DFT results

formula; space group; functional; ΔEf [eV atom⁻¹]
ScRhSe; F-43m; SCAN+rVV10; -1.2
Pb3CdS4; Pmmm; PBEsol; -0.5